Computed values

At the HSE06 on r²SCAN geometries level, a Zn atom (bonded to 5 O; 2.74 Å from the defect) at interstitial H (charge -1; as a hydroxyl; nearest metals Zn at 2.2 Å, In at 2.4 Å, In at 2.6 Å, Zn at 2.7 Å and Zn at 2.8 Å) in amorphous In-Ga-Zn oxide (In:Ga:Zn = 2:1:3) (remark: such values missed their lab check; a learned potential made the glass; it may ionize in a larger cell; metals trap two of the electrons, and in HSE06 such forms are almost never as stable as charge +1) shows a ⁶⁷Zn quadrupole coupling C_Q (eQV_zz/h) of 12.7 MHz. According to r²SCAN+rVV10, the reaction Al-O + NH3 → Al-NH2 + H-O of one molecule with one Al-O bond in amorphous LaAlO3 (at one 1.78 Å bond picked for a low transition state, with the attacked Al bonded to 4 O, and the leaving O to 2 Al and 2 La at angles of 99°, 109° and 136° to the bond, with the molecule beside it, before it reacts) (remark: a learned potential made the glass; other bonds change too) has a Bader charge on Al at the site of attack of 2.49 e, a net Bader charge on the departing O of -1.50 e, a Bader charge of the molecule-derived N of -1.38 e and an AIM charge on the hydrogen atom being transferred of 0.51 e. At the harmonic transition-state theory on optB88-vdW//rev-vdW-DF2 level, the reaction SiH2I* → SiHI* + H* on Si/Ti-terminated Ti5Si3(0001) (remark: the same calculation in rev-vdW-DF2 missed its lab check on barriers; the program warned about an electronic state) shows a log10 k_fwd (s⁻¹) at 200 °C of 9.5, a log10 k_fwd (s⁻¹) at 300 °C of 10.2, a log10 k_fwd (s⁻¹) at 400 °C of 10.6 and a log10 of the reverse rate constant in s⁻¹ at 300 °C, per site at unit coverages of 2.7. According to DD-r²SCAN, C on Al's site in wurtzite AlN (space group P63mc) (net spin 0 μB at charge -1 and 1 μB at charge -2, in a metastable form at charge -1) (remark: it has rearranged away from the named sites; one charge is never the lowest (negative U); one vibration describes it poorly; from an extrapolated curve; such barriers missed their lab check, and real ones can be far lower) has a Marcus activation energy for electron capture by the defect in charge state -1 of 0.11 eV. According to r²SCAN, a Ga atom (bonded to 4 O; 3.50 Å from the defect) at an O vacancy (charge 0; the missing O was bonded to 1 Ga and 2 Zn; nearest metals Ga at 1.4 Å, Zn at 1.5 Å, Zn at 1.8 Å, Ga at 3.3 Å and Ga at 3.4 Å) in non-crystalline Ga-Zn oxide of metal composition Ga:Zn = 1:1 (remark: not checked against measurements; a learned potential made the glass; with the core hole its sign may differ) has an initial-state contribution to the Ga 1s binding energy shift from the average over Ga atoms in the defect-free film of 0.02 eV and an initial-state Ga 1s core-level binding energy shift relative to the same atom in the defect-free structure of 0.00 eV. At the HSE06-D3(BJ) on r²SCAN+rVV10 geometries level, SnSSe (Se-Sn-S from the top) on ZrS2 halfway between AbC AcB and AbC BaC stacking (bottom-up stacking notation, uppercase anions, strained into a commensurate 1×1 cell) (remark: not checked against measurements; sensitive to the layer spacing, which this method didn't relax) shows a stacking energy with respect to AbC AcB of 27.83 meV per unit cell. According to r²SCAN+rVV10, antipolar orthorhombic (Pbca) ZrO2 with Ge on 6.25% of the cation sites and Ce on 6.25% of the cation sites (stress-free, one quasi-random Zr28Ge2Ce2O64 cell) has an effective coordination of Ge atoms of 5.8, an average length of bonds to Ge of 1.952 Å, an effective coordination of Zr atoms of 6.8, an average length of bonds to Zr of 2.148 Å, an effective coordination of Ce atoms of 6.6 and an average length of bonds to Ce of 2.264 Å. According to rev-vdW-DF2, the reaction H2* + Cl* → HCl* + H* on Ni/Si-terminated NiSi(010) (axes b < a < c) (remark: this method missed its lab check) has an activation barrier from reactants adsorbed at infinite separation of 0.85 eV. At the r²SCAN+rVV10 level, polar o-phase ZrO2 (Pca21, No. 29) with anion-site fractions of 3.12% N and 3.12% F (stress-free Zr32O60N2F2 supercell, uniform polarization switching through the Pbcm phase, oxygen passing through the cation planes) shows a cell volume per cation at the saddle point of 33.39 Å³ and a calculated band gap E_g (at the transition state) of 4.09 eV. According to r²SCAN+rVV10, the reaction PH2C(CH3)3(g) → PHC(CH3)3* + H* (dissociative adsorption; PHC(CH3)3 goes to the Al atom and H to the As atom) at two bonded surface atoms (bare Al and bare As) on AlAs(110) (clean surface) (in-plane supercell area of 1.36 nm²) has a change in zero-point energy from the adsorbed initial state to the transition state of -0.12 eV, a vibrational zero-point contribution to the saddle-point energy relative to the reactants at infinite separation of -0.09 eV, a vibrational zero-point contribution to the adsorption energy ΔE_ads in the pre-reaction complex of 0.03 eV and a ZPE contribution to the product energy relative to the separated reactants of -0.03 eV. According to r²SCAN, F at an interstitial site in amorphous In-Ga-Zn oxide (In:Ga:Zn = 2:2:1 at. ratio) (site where it relaxes to a fluoride ion in charge state -1, F coordinated to two In atoms at 2.18 and 2.32 Å, E_F at the CBM, relative to ½F2) (remark: a learned potential made the glass; not checked against measurements; one site in one model) has a defect formation energy, q = -1 of -3.41 eV. According to RPBE, interfacial Cu in the Rh(111)/N-TaN(0001) coincidence interface (N-terminated TaN, WC structure type) (one solute per 1.00 nm² of interface, lattice-matched at 16:13 surface cells with a 13.9° twist, mismatch strain of 1.5% and 1.5% taken up by TaN) (remark: the same calculation in r2SCAN missed its lab check; an idealized interface, with no sites tried inside the TaN; the fracture surfaces are metastable) has a ΔW_sep per solute atom (Rice-Wang), solute on the TaN fracture surface, negative for embrittlement of 0.83 eV. According to LAK with a full core hole on r²SCAN geometries, an O atom (neighbours Ga at 1.80 Å (which has 4 O), In at 2.14 Å (6 O), In at 2.14 Å (6 O)) in In-Ga-Zn oxide (amorphous, 2:3:1 metal atomic ratio) (defect-free, melt-quenched sample 6, broadened by 1 eV, energy scale aligned to the experimental peak of ZnO) (remark: not checked against measurements; a learned potential made the glass) has an O K-edge absorption cross section at the 1st of 2 peaks of 1.17 Mb and a σ_peak (O K-edge, 2nd of 2 peaks) of 0.84 Mb. At the r²SCAN level, an O vacancy near the interface of the (001) face of monoclinic HfO2 on amorphous SiO2 (0.5 Å into the monoclinic HfO2 from interface 2, total charge 0, reaction: the O vacancy + H2 → 2 H on its cations) (remark: one path at one site in one model; the start is hardly a minimum; not checked against measurements) shows a forward energy barrier of 0.02 eV and a reaction energy of -2.49 eV. According to HSE06 ΔSCF on r²SCAN geometries, Nb on Hf's site next to Sr on Hf's site in monoclinic HfO2 (space group P21/c) (charge -1, atom: Sr with 7 O at 2.28 to 2.47 Å, part of the defect) (remark: such values missed their lab check, which had only other elements) has a Sr 3d core-level binding energy shift relative to substitutional Sr on the Hf site in charge state -2 of 0.38 eV. At the r²SCAN level, Ti on W's site in 2H-WS2 (space group P63/mmc) (net spin 1 μB at charge -1 and 0 μB at charge -2) (remark: an unsure charge correction) shows a configuration coordinate displacement ΔQ for the -1/-2 transition of 0.49 amu^½ Å and a max. atomic displacement, -1/-2 of 0.02 Å. According to r²SCAN, hexagonal SiC (silicon carbide) (space group No. 186) (wurtzite phase, under uniaxial tensile stress in the [2-1-10] direction) has a ΔV/V_0 at 1% tensile strain of 0.7 %, a ΔV/V_0 at 2.5% tensile strain of 1.8 %, a ΔV/V_0 at 5% tensile strain of 3.6 %, a ΔV/V_0 at 7.5% tensile strain of 5.3 %, a ΔV/V_0 at 10% tensile strain of 7.1 % and a ΔV/V_0 at 12.5% tensile strain of 8.8 %. At the r²SCAN ΔSCF level, an interstitial Ni atom (Ni_i) in diamond-cubic germanium (at the measured lattice, charge 0, atom: Ge with 1 Ni at 2.40 Å and 4 Ge at 2.44 to 2.51 Å, 2.4 Å from the defect) (remark: such values missed their lab check; one k-point can split like atoms by about 0.3 eV) shows a Ge 2p core-level shift relative to the perfect crystal of -0.08 eV, an initial-state component of the germanium 2p XPS chemical shift, referenced to the defect-free host of -0.04 eV and a screening contribution to the Ge 2p binding-energy shift with respect to the pristine crystal of -0.04 eV. At the r²SCAN level, an O atom (bonded to 1 In, 1 Ga and 1 Zn; to 1 In, 1 Ga and 2 Zn without the defect; 3.40 Å from the defect) at interstitial H (charge -1; as a hydroxyl; nearest metals Ga at 2.5 Å, Zn at 2.5 Å, Zn at 2.6 Å, Ga at 2.7 Å and In at 2.9 Å) in In-Ga-Zn oxide (amorphous, 1:3:2 metal atomic ratio) (remark: such values missed their lab check; a learned potential made the glass; metals trap two of the electrons, and in HSE06 such forms are almost never as stable as charge +1; includes a lasting rearrangement of the glass) shows a nuclear quadrupole coupling constant C_Q of ¹⁷O of -4.24 MHz and an EFG asymmetry parameter η of 0.79. At the r²SCAN ΔSCF on r²SCAN+rVV10 geometries level, an N atom (in C12H30MoN4; bonded to C and Mo, and to W of the surface; one of 2 alike) of reacted Mo(NtBu)2(NMe2)2 (split into C10H24MoN3 (on W) and C2H6N (on W)) on pristine tungsten (110) substrate (θ = 0.67 nm⁻²) (remark: not checked against measurements; other products may be lower) shows a core-level N 1s binding-energy shift (relative to N bonded to C and Mo in gaseous Mo(NtBu)2(NMe2)2, after adding the adsorbate-free surface's work function) of -0.29 eV, an initial-state part of the N 1s shift (relative to N bonded to C and Mo in gaseous Mo(NtBu)2(NMe2)2, after adding the adsorbate-free surface's work function) of 1.90 eV and a final-state (screening) part of the N 1s shift (relative to N bonded to C and Mo in gaseous Mo(NtBu)2(NMe2)2, after adding the adsorbate-free surface's work function) of -2.19 eV. At the r²SCAN level, N trapped at a vacancy of Ti in orthorhombic TiSi2 (titanium disilicide) (space group No. 63) (nitrogen with 3 Si and 1 Ti in its coordination shell) shows a minimum N-Si distance of 1.75 Å, a minimum N-Ti distance of 2.17 Å and an off-centre distance of nitrogen from the closest ideal titanium site (vacated) of 1.62 Å. According to HSE06 on r²SCAN+rVV10 geometries, α-PbO2-type TiO2 with 1 In and 1 P both substituting for Ti per 16 formula units (fully optimized lattice, most stable atomic arrangement found) (remark: the same calculation in r2SCAN+rVV10 missed its lab check; these methods wrongly put other TiO2 phases below rutile; the α-PbO2-type cell's phonons weren't tested) has a total energy with respect to the rutile phase of -26.1 meV per formula unit. According to HSE06 on r²SCAN geometries, an O atom (bonded to 2 In and 1 Ga; 3.41 Å from the defect) at an O vacancy with one H 2.3 Å away (charge -1; as H on metal; the missing O was bonded to 1 In and 2 Ga; the metals nearest to the vacant site are Ga at 1.7 Å, In at 1.7 Å, Ga at 2.2 Å, Zn at 3.2 Å and In at 3.2 Å) in amorphous In-Ga-Zn oxide (In:Ga:Zn = 2:1:1) (remark: such values missed their lab check; a learned potential made the glass; it may ionize in a larger cell; metals trap two of the electrons, and in HSE06 such forms are almost never as stable as charge +1; the sign means little, as η is near 1) has a nuclear quadrupole coupling constant C_Q of ¹⁷O of 4.92 MHz. At the rev-vdW-DF2 with HSE06 band edges level, Sn replacing Mg (SnMg) in cubic ordered Mg0.125Zn0.875Se (space group No. 216) (ordered compound, μ_i set to the pure elements) (remark: not checked against measurements) shows a formation energy with the Fermi level at midgap of 2.85 eV and a most stable charge state with the Fermi level at midgap of 1 e. At the PBEsol on HSE06 geometries level, the Al–vacancy complex (AlMg–VMg) in B1 magnesia (charge 0, spin 1/2, about Cs symmetry, nucleus: Mg with 6 O at 2.04 to 2.14 Å, 2.14 Å from the atom with the most spin, mean of 2 alike) (remark: HSE06, which gave the structure, may spread the hole too far; its structure isn't quite that of the measured centre; the isotropic part lacks core polarization) shows an isotropic HFCC of magnesium-25 of 1.67 MHz and an anisotropic ²⁵Mg hyperfine coupling constant b (A∥ = a + 2b) of -0.12 MHz. At the r²SCAN+rVV10 level, zirconium atom replacing sulfur in a free-standing 2H-MoS2 monolayer (remark: a lower bound, as the guest's own compounds aren't counted; not checked against measurements) shows a neutral defect formation energy under Mo-rich conditions, with μ_Zr referenced to hcp Zr of 0.81 eV and a neutral defect formation energy under S-rich conditions, with μ_Zr referenced to hcp Zr of 2.19 eV. According to LC-ωPBE-D3(BJ)/SMD//B3LYP-D4, the wet-etch step in which HF in water breaks the Zr-O bond of the ZrO2 cluster model Zr(OH)3-OZr(OH)3 (4 additional explicit water molecules, 1 M etchant, pathway in which the metal first binds the incoming group) (remark: this method missed its lab check; the change with temperature is unreliable; the metal has fewer neighbors than in many solids, so may react far more easily than its film; the metal may hold too few waters; ωB97M-V's barriers on metals are below measured ones; forms with a further bridge, which can be much lower, were left out) has a log10 of the per-bond transition state theory rate in s⁻¹ at 80 °C in 1 M etchant of 5.0. At the r²SCAN on HSE06 geometries level, C on N's site next to a vacancy of N in BN (space group F-43m) (charge +1, spin 1/2, about Cs symmetry, nucleus: B with 1 C at 1.49 Å and 2 N at 1.50 Å, 2.94 Å from the atom with the most spin) (remark: in a test radical the isotropic part was over 25% off the all-electron value) shows a ¹¹B isotropic HFCC of 8.34 MHz and an A_dip(¹¹B) (A∥ = A_iso + 2A_dip) of 4.72 MHz. At the r²SCAN on HSE06 geometries level, Na replacing Al (NaAl) in α-aluminum oxide (space group No. 167) (charge -1, spin 1/2, about C1 symmetry, nucleus: Al with 6 O at 1.86 to 1.97 Å, 2.92 Å from the atom with the most spin) shows an aluminum-27 nuclear quadrupole coupling eQV_zz/h of 1.25 MHz and an integrated spin magnetization in the atom's Voronoi volume of -0.003 electrons. According to HSE, the Mg–vacancy complex (MgGa–VGa) in beta-gallium(III) oxide (on Ga bonded to 4 O at 1.84 Å on average and Ga bonded to 6 O at 2.00 Å on average, magnetization 2 μB per cell at charge -2 and 1 μB per cell at charge -3, not the lowest-energy form at charge -3) (remark: the pair isn't bound at some charges; its two charges lie on unlike sites) has a configuration coordinate displacement ΔQ for the -2/-3 transition of 2.42 amu^½ Å and a max. atomic displacement, -2/-3 of 0.17 Å. According to r²SCAN, an O atom (bonded to 4 In; 3.36 Å from the defect) at an O vacancy (charge +2; the missing O was bonded to 3 In and 1 Ga; nearest metals Ga at 2.0 Å, In at 2.3 Å, In at 2.4 Å, In at 2.9 Å and In at 3.5 Å) in In-Ga-Zn oxide (amorphous, 10:1:1 metal atomic ratio) (remark: not checked against measurements; a learned potential made the glass; includes a lasting rearrangement of the glass; without the cell's charged background, about 0.2 eV higher per unit of positive charge; with the core hole its sign may differ) has an initial-state contribution to the O 1s binding energy shift from the average over O atoms in the defect-free film of 0.06 eV and an initial-state O 1s core-level binding energy shift relative to the same atom in the defect-free structure of -0.26 eV. According to RPBE//rev-vdW-DF2, the reaction Ni(tmeda)Cl* → Ni(tmeda)* + Cl* on Al-terminated Ni2Al3(10-11) (tmeda: tetramethylethylenediamine) has a forward barrier E_a,fwd, referenced to the adsorbed reactant of 0.16 eV.